HSE06 predicts that the (010) surface of Ba2In2Bi2P in C2/m (4.3 Å film) has a calculated band gap of 0.00 eV.